Simulation summary

At the PET-OMat-S (machine-learned potential) level, Fe2PtNi5 (space group Pmmm) (remark: without LO-TO splitting) shows a highest zone-center phonon frequency of 260 cm-1. At the WC level, orthorhombic OsB2 shows a density of states within about 0.4 eV of the Fermi level of 0.221 states/eV per atom. According to optB88-vdW, WMo3Te8 (space group Imm2) (-3.6% biaxial (001) strain at constant perpendicular cell length) has a hole mass (harmonic mean over directions) of 0.619 m_e. At the r2SCAN meta-GGA level, BaSr2Hf3O9 (space group P-3m1) (remark: doubtful) shows a hole mass (harmonic mean over directions) of 1.248 m_e.